Task: estimate the OFR2 result for cadmium at the magnesium position (Cd_{Mg}) (site 4 of 7) in Mg14YSn (Amm2, No. 38) (on 1 of 42 sublattice sites).
Answer: density of electronic states g(E) within roughly 0.4 eV on either side of the Fermi level 0.465 states/eV per atom